Calculated properties

Formula  Symmetry  System  Theory  Remark  Result
underdense amorphous InGaZnO4 of density 4.75 g/cm³  -  O atom (bonded to 1 In, 1 Ga and 1 Zn; 3.99 Å from the defect) at interstitial H (charge +1; as a hydroxyl; nearest metals Ga at 2.4 Å, Ga at 2.6 Å, Zn at 2.7 Å, Zn at 2.9 Å and In at 3.2 Å)  LAK on r2SCAN geometries  such values missed their lab check; a learned potential made the glass  quadrupole coupling C_Q of ¹⁷O 4.21 MHz
amorphous SiO2 with a surface OH density of 4.1 nm⁻²  -  O atom (in C4H11O2Si; bonded to H and Si; accepting an H bond from O, donating an H bond to O) of the adsorbed product of the step O-Si(nPr)(OMe)2* + H2O → O-Si(nPr)(OH)(OMe)* + MeOH (earlier: Si(nPr)(OMe)3 binds at O-H and loses OMe as MeOH), areal coverage of 0.69 per square nanometer  r2SCAN ΔSCF on r2SCAN+rVV10 geometries  its lab check passed, but had no case like this; one small patch, and a learned potential made the glass; the surface is metastable, as it has a lower form; the product may have lower forms  core-level O 1s binding energy (from the vacuum level of the adsorbate-free surface, calibrated to one measured line) 538.09 eV; core-level O 1s binding-energy shift (relative to the substrate's own line) -0.12 eV; initial-state part of the O 1s shift (relative to the substrate's own line) -0.37 eV; final-state (screening) part of the O 1s shift (relative to the substrate's own line) 0.25 eV
monoclinic HfO2  P21/c  Li on Hf's site, charge -2, spin 1/2, about C1 symmetry, nucleus: O with 3 Hf at 2.03 to 2.16 Å, 2.8 Å from the atom with the most spin  HSE06  this charge is never the stable one  net p spin on the atom (in its PAW sphere) 0.032 electrons
(2×2)-O/Ru(0001) (0.25 ML, hcp hollow)  -  C atom (bonded to 3 H and C; 4.5 Å above the adsorbate-free surface's top heavy atom) of intact adsorbed acetylacetone (enol), areal coverage of 0.99 per square nanometer  r2SCAN ΔSCF on r2SCAN+rVV10 geometries  its lab check passed, but had no case like this; the hole is probably overscreened in this small cell; a charge-transfer final state, so the main line may lie higher  core-level C 1s binding energy (from the Fermi level, calibrated to one measured line) 285.94 eV